Computed values

intermetallic Rh15Ir2Pt19 [P-1, triclinic], far pair | WC | mean density of states in a window of roughly ±0.4 eV centred on E_F 1.543 states/eV per atom